formula, space group, case, functional, result
Au9Zn4, I4/m, -, r²SCAN, calculated bandgap 0.00 eV
NdPdZn, P-62m, (11-21)-oriented surface, r²SCAN, ΔE_ads of undissociated H2S at the r²SCAN level -0.65 eV